Simulation summary

the gas-phase electron-impact dissociative ionization e + IrBr4 → IrBr3⁺ + Br + 2e was studied in B2GP-PLYP-D3(BJ)//ωB97X-D3(BJ) (remark: not checked against measurements; a ground state's spin is unsure), where its thermochemical threshold energy at 0 K equals 10.93 eV.
Within r2SCAN+rVV10 on rescaled rev-vdW-DF2 geometries, one oxygen atom incorporated substitutionally on the tantalum sublattice 0.9 Å beneath the epsilon-TaN(10-11) surface terminated by nitrogen (oxygen relaxes away from the ideal site) (remark: the same calculation in rev-vdW-DF2 missed its lab check on pure metals; a host atom moved far off its site; metastable, as the impurity lies over 1 eV lower away from the site) is found to have a substitution energy (O taken from gaseous H2O minus H2, Ta returned to solid Ta) of 2.54 eV.
N-for-O substitution in a monoclinic HfO2(010) stack with TiN(001) electrodes on both sides (site in the monoclinic-phase HfO2 film with 3 Hf bonds, 10.0 Å from the electrode's outermost plane at interface 1, 9.4×10¹³ cm⁻²) was studied in LAK (remark: one site in one model; not checked against measurements), where its formation energy at the electrode's Fermi level (against N2 molecules and O2 molecules) equals 3.26 eV.
nonpolar layered hexagonal AlN in which the layers are held flat and lanthanum substitutes for 8.33% of the cations by filling neighboring basal layers in sequence (variable-cell relaxation to zero stress, Al44La4N48 supercell) was studied in DFT (PBEsol) (remark: not checked against measurements), where its lattice constant a equals 3.382 Å and its lattice constant c equals 4.329 Å.
The reaction Si-CH3 + H2S → Si-SH + CH4 of one molecule with one Si-CH3 bond in amorphous carbon-doped silicon oxide (SiCOH) with a methyl/Si molar ratio of two thirds (represented by Si27C18O45H54) (attack on Si bonded to 3 O and 1 C, cleaving one typical 1.83 Å bond to C that carries 3 H and 1 Si, at 109°, 110° and 113° to that bond) was studied in r2SCAN+rVV10 (remark: barely checked against measurements; the glass is a bond-switching model; other bonds change too; probably about 0.2 eV too low, to judge by coupled cluster on molecules), where its transition-state energy (relative to the free gas and the empty glass) equals 2.17 eV and its activation barrier (from the molecule's lowest state beside the bond) equals 2.59 eV.
polar orthorhombic (Pca21) Hf0.5Zr0.5O2 with In on 3.12% of the cation sites and Ta on 3.12% of the cation sites (stress-free boundary conditions, one quasirandom Hf15Zr15InTaO64 simulation cell, whole-cell polarization switching that swaps polar and spacer layers) was studied in r2SCAN+rVV10 (remark: not checked against measurements), where its energy of the reversed state relative to the start, with the dopants left in place equals -0.5 meV per formula unit and its spontaneous polarization (half the charge switched along c) equals 53.6 μC/cm².
Within DFT (r2SCAN), an H atom (of a hydroxyl; nearest O at 0.987 and 1.62 Å; its O has Ga at 1.94 Å (which has 5 O), In at 2.09 Å (5 O)) at interstitial H (charge +1; as a hydroxyl; nearest metals Ga at 2.4 Å, Ga at 2.6 Å, In at 2.6 Å, Ga at 2.8 Å and Ga at 2.9 Å) in non-crystalline In–Ga–Zn oxide with [In]:[Ga]:[Zn] = 1:4:1 (remark: such values missed their lab check, which had only other elements; a learned potential made the glass; includes a lasting rearrangement of the glass) is found to have a quadrupole coupling C_Q of ²H of 0.216 MHz and a field-gradient asymmetry η of 0.12.
An In atom (with a share of the trapped electrons; neighbours O at 2.15, 2.25, 2.50 and 2.52 Å; nearest metal Zn at 2.70 Å; 2.47 Å from the defect) at an O vacancy holding one H (charge -1; as H on metal; the missing O was bonded to 1 In, 1 Ga and 1 Zn; nearest metals Zn at 1.6 Å, Ga at 2.0 Å, In at 2.5 Å, Ga at 3.2 Å and Zn at 3.7 Å) in InGaZnO4 in a low-density amorphous state at 4.75 g/cm³ was studied in DFT (r2SCAN) (remark: not checked against measurements; a learned potential made the glass; metals trap two of the electrons, and in HSE06 such forms are almost never as stable as charge +1; without the cell's charged background, about 0.2 eV higher per unit of positive charge; with the core hole its sign may differ), where its initial-state In 1s binding-energy shift (relative to its element's mean in the defect-free film) equals 0.11 eV and its initial-state In 1s binding-energy shift (relative to the same atom without the defect) equals -0.42 eV.
the gas-phase reaction HI → H + I was studied in a collision-limit estimate on ωB97M-V//PBE0-D3(BJ) with Lindemann falloff (remark: not checked against measurements), where its log10 of an upper bound on the rate constant in s⁻¹ (300 °C, in 100 Pa of N2) equals -18.8.
The reaction Ge-H* + SiH3Cl → Ge-SiH3* + HCl on Ge(100)-(2×1) with H-Ge-Ge-H surface dimers (one H per dimer atom) (1.28 nm² periodic slab, gas held at 10 Pa) was studied in transition-state theory on rev-vdW-DF2//r2SCAN+rVV10 (remark: this method missed its lab check on sticking probabilities; with estimated vibrations), where its log10 of the net rate per site in s⁻¹, ignoring competing reactions (150 °C) equals -14.1, its log10 of the net rate per site in s⁻¹, ignoring competing reactions (250 °C) equals -11.0, its log10 of the net rate per site in s⁻¹, ignoring competing reactions (350 °C) equals -8.9 and its log10 of the net rate per site in s⁻¹, ignoring competing reactions (450 °C) equals -7.4.
A C atom (in C12H31N4W; bonded to 3 H and N; C-N 1.45 Å; one of 2 alike) of reacted W(NtBu)2(NMe2)2 (turned into C12H31N4W (with H from the slab, on O)) on α-quartz SiO2(0001) with 9.7 geminal silanols per nm² (coverage 0.70 per nm²) was studied in r2SCAN on r2SCAN+rVV10 geometries (remark: other products may be lower), where its Bader charge of C (ground state) equals 0.40 e, its Bader charge of C (with the core hole, counting its charge) equals -0.76 e, its adsorbate's gain of Bader electrons with the core hole (which overstates the charge transfer) equals 0.07 and its range of the initial-state C 1s shifts over the like atoms (highest less lowest) equals 0.08 eV.
Within DFT (PBEsol), diffusion of the pair of substitutional Cu and a vacancy on N sites along the Σ5 (310)[001] symmetric tilt grain boundary in rock-salt TiN (remark: not checked against measurements) is found to have a segregation energy from the same defect in bulk TiN (negative if bound) of -4.42 eV.
An O atom (bonded to 3 Ga at 1.90 to 2.00 Å) in Ga-Zn-O in the amorphous phase (Ga:Zn at. ratio 2:1) (sample 1, generated by quenching, no defect introduced) was studied in HSE06 on r2SCAN geometries (remark: such values missed their lab check; a learned potential made the glass), where its quadrupole coupling C_Q of ¹⁷O equals 6.96 MHz.
Within hybrid DFT (HSE06), a H_i-La_Hf pair in baddeleyite-type hafnium(IV) oxide (charge +1, spin 1/2, about C1 symmetry, nucleus: Hf with 7 O at 2.02 to 2.28 Å, 3.91 Å from the atom with the most spin) (remark: the isotropic part lacks core polarization) is found to have an isotropic ¹⁷⁷Hf hyperfine coupling a of 4.54 MHz and an axial ¹⁷⁷Hf hyperfine coupling b (A∥ = a + 2b) of 3.30 MHz.
Within r2SCAN+rVV10, the reaction MoO2Cl2 → MoOCl2* + O* at a full inhibitor layer of aniline (bound by aniline → C6H6N* + ½ H2; 2.6 per nm²) on pristine Mo(110) (1.54 nm² supercell) (remark: not checked against measurements; the inhibitors move aside, over an unknown barrier) is found to have a transition-state energy (relative to the separated reactants) of -1.02 eV, a shift of the transition-state energy by the inhibitor (inhibited less uninhibited surface, each at its best site) of 4.14 eV and a reaction energy (from the separated reactants to the adsorbed products) of -1.22 eV.
nitrogen at the (0001)/(0001) ruthenium–titanium coincidence interface (A = 1.01 nm² per solute, coincidence lattice of 16:13 surface meshes, azimuthal rotation 13.9°, Ti strained by 2.2% and 2.2%) was studied in RPBE (remark: the same calculation in r2SCAN missed its lab check; an idealized interface, with no sites tried inside the Ti; the conductor would break within itself first), where its Rice-Wang change in the work of separation per solute atom (negative if embrittling) (solute on the Ru fracture surface) equals 0.52 eV.